Simulation summary

Q: What does rev-vdW-DF2 give for the reaction Pt(CH3)2(cod)* → Pt(cyclo[CH2CH2CHCHCH2CHCHCH])(CH3)2* + H* on Si-terminated PtSi(011) (axes b < a < c) (cod: 1,5-cyclooctadiene) (remark: it probably has a faster way to split)?
A: The C–H distance in the transition state, breaking bond is 2.06 Å, the modulus of the imaginary harmonic frequency of the transition structure on a rigid slab is 111 cm^-1, the net adsorbate charge at the transition state from Bader analysis is -0.98 e and the ZPE correction to the forward barrier is -0.20 eV.